Simulation summary

We ran r2SCAN+rVV10//rev-vdW-DF2 on the reaction Rh(MeCp)(chd)* → Rh(MeCp)* + chd* on Rh(111) precovered with 1.3 (MeCp) per nm² (1.57 nm² cell, chd: 1,3-cyclohexadiene) (remark: the same calculation in rev-vdW-DF2 missed its lab check on clean surfaces' barriers; the barrier may be too high, as the path starts above the reactants' lowest state; the energy of spin polarization is rev-vdW-DF2's; the saddle is mainly another motion than the bond's breaking; the slab's lower magnetic state isn't used) and found that its Ea from the adsorbed reactant is 1.39 eV and its energy of the activated complex relative to the reactant in the gas phase is 0.06 eV.